Calculated properties

r2SCAN+U gives Ag₂CoF₆ (space group P4₂/mnm) a calculated Eg (insulating spin channel) of 1.39 eV. r2SCAN gives Ba₁₂V₄O₁₉ (space group C2/m) a calculated Eg (insulating spin channel) of 0.75 eV. r2SCAN+U gives CuMnCrO₄ (space group Imma) a calculated Eg (insulating spin channel) of 1.97 eV. r2SCAN gives Fe₃O₄ (space group Imma) a calculated Eg (insulating spin channel) of 1.51 eV. r2SCAN gives beta-V₂O(PO₄) (space group I4₁/amd) a calculated Eg (insulating spin channel) of 3.83 eV. r2SCAN+U gives Ni3Sn(PO4)4 (space group Pm) a calculated Eg (insulating spin channel) of 3.18 eV.